Computed values

A two-dimensional crystal of LiPO2H2 (C2/m) (number of layers: 2) was studied in HSE06@PBE, where its calculated VBM–CBM gap equals 6.78 eV.
Within PBE0@PBE, the (11-20) surface of PbSnSTe (R3m) (6.6 Å film) is found to have a calculated VBM–CBM gap of 1.42 eV.
matlockite-type BaFCl was studied in DFT-PBE, where its calculated VBM–CBM gap equals 5.44 eV.
Within rSCAN, a (100) slab of HfTiSi2 (Pmn21) (5.5 Å thick film) is found to have a calculated VBM–CBM gap of 0.00 eV.
HfZr2Se5Te (Cm) was studied in PBE+rVV10L, where its calculated VBM–CBM gap equals 0.00 eV.
rhombohedral perovskite BiAlO3 was studied in HSE06@PBE, where its calculated VBM–CBM gap equals 4.23 eV.
Within DFT (LDA), Sb2S3 (R-3m) (remark: doubtful: the gap is so narrow that the bands may be crossed or inverted) is found to have a calculated VBM–CBM gap of 0.11 eV. When Sb2S3 (Pnma) is measured, the band gap is 1.78 eV (direct).
Rb2K2SeS4 (Cmm2) was studied in DFT-PBEsol, where its calculated VBM–CBM gap equals 1.39 eV.
Within PBE0+D4, a (100) slab of Mg3Zn2HgO6 (C2) (9.8 Å thick film) is found to have a calculated VBM–CBM gap of 3.54 eV.
A (110) slab of InAlAsSb (P2221) (8.8 Å thick film) was studied in DFT-PBE, where its calculated VBM–CBM gap equals 1.08 eV.
MgCd3Zn4O8 (P3m1) was studied in DFT-PBE, where its calculated VBM–CBM gap equals 0.45 eV.
A sheet of InGaS2 (R3m) (3 layers) was studied in HSE06@PBE, where its calculated VBM–CBM gap equals 1.93 eV.
HfScN2 (P4/mmm) was studied in DFT-PBEsol, where its calculated VBM–CBM gap equals 0.00 eV.
A (110) slab of InSb-I (7.0 Å thick film) was studied in revPBE, where its calculated VBM–CBM gap equals 0.31 eV. In experiments on bulk InSb (ZnS type, F-43m), the band gap is 0.17 eV (298 K).
Within GW (G0W0 from PBEsol), Be2SeS (P-4m2) is found to have a calculated VBM–CBM gap of 3.62 eV.
Within DFT-PBE, Mo3TlTe3 (P63/m) is found to have a calculated VBM–CBM gap of 0.00 eV.